Computed values

- pristine Pt(111), surface Pt atom (bonded to 9 Pt, and to 2 C of the adsorbate; 0.2 Å above the adsorbate-free surface's top heavy atom) beside intact adsorbed hexafluoroacetylacetone (enol), coverage 0.94 per nm²: r2SCAN on r2SCAN+rVV10 geometries Bader charge of Pt (ground state) 0.03 e, Bader charge of Pt (with the core hole, counting its charge) 0.08 e
- reaction MoO2(CH3C(O)CHC(CH2)O)(acac)* → MoO2(acac)* + CH3C(O)CHC(CH2)O* on Mo(111), acac: acetylacetonate: rev-vdW-DF2 (remark: this method missed its lab check) activation barrier from the adsorbed reactant 0.67 eV